crystal & space group & case & functional & result \\
\hline
Na$_2$O$_3$Te & Pma2 & (100)-oriented surface, film thickness 21.2 Å & PBE & ionization energy 4.18 eV \\
AlInN$_4$ScY & Pmm2 & - & PET-OMat-S (machine-learned potential) & ω$_{max}$(Γ) of the simulation cell 607.8 cm-1 \\
AsPSnZn & Cc & (010)-oriented surface, film thickness 4.1 Å & PBEsol & E$_{vac}$ − E$_{CBM}$ 4.28 eV \\
B2 ScRu & Pm-3m & (110) surface, 13.4 Å film & PBE & N(E) within ~0.2 eV of E$_F$ 0.824 states/eV per atom \\